Computed values

ScZrFe2 in P4/mmm was studied in r2SCAN meta-GGA, where its Sc 3d projected DOS at the Fermi level (states/eV per Sc atom) equals 0.66, its Zr 4d projected DOS at the Fermi level (states/eV per Zr atom) equals 0.55 and its Fe 3d projected DOS at the Fermi level (states/eV per Fe atom) equals 1.26.